crystal & system & functional & ground-state Bader charge of Cl [e] & Cl Bader charge (core-hole state, incl. hole charge) [e] & Bader electron gain ΔN of the adsorbate in response to core ionization (overestimates the transferred charge) & full span of initial-state Cl 2p3/2 XPS shifts within the set of like atoms (highest − lowest) [eV] \\
\hline
α-cristobalite SiO$_{2}$(101) with 4.9 Q³ silanols/nm² & Cl atom (bonded to In; accepting an H bond from O; one of 3 alike) of intact adsorbed InCl3, θ = 0.61 nm⁻² & r²SCAN on r²SCAN+rVV10 geometries & -0.58 & 0.11 & 0.09 & 0.35 \\